Calculated properties

## Ba₂SrAu₆ [P6/mmm, No. 191]
DFT-r2SCAN results
EFG tensor eigenvalue Vzz for Ba: 0.35 ×10²¹ V/m²
asymmetry parameter η of the Ba EFG tensor: 0.00
unsigned quadrupole coupling constant (QCC) of Ba: 1.97 MHz
highest-frequency Ba NQR line: 0.985 MHz
EFG tensor eigenvalue Vzz for Sr: -0.78 ×10²¹ V/m²
asymmetry parameter η of the Sr EFG tensor: 0.00